DFT results

clean Cu(111), surface Cu atom (bonded to 9 Cu, and to 2 C of the adsorbate; 0.1 Å above the adsorbate-free surface's top heavy atom) beside the adsorbed product of the step RuCp2 → Ru(C5H5)* + C5H5*, adsorbed at a surface density of 1.14 × 10¹⁴ per cm²
functional: PBEsol ΔSCF on r2SCAN+rVV10 geometries
remark: its lab check passed, but had no case like this; the product may have lower forms
Cu 2p3/2 BE (vs. E_F, one-point calibration to experiment): 932.73 eV
E_B(Cu 2p3/2) − E_B(substrate Cu 2p3/2): -0.08 eV